First-principles data

Crystal; Space group; System; Method; Maximum PF/τ at room temperature [×10¹⁰ W/(m K² s)]; Maximum PF/τ at 600 K [×10¹⁰ W/(m K² s)]; Maximum PF/τ at 900 K [×10¹⁰ W/(m K² s)]
Ca4YO10B3; Cm, monoclinic; p-type conduction; r²SCAN + spin-orbit coupling; 8.8; 9.5; 9.0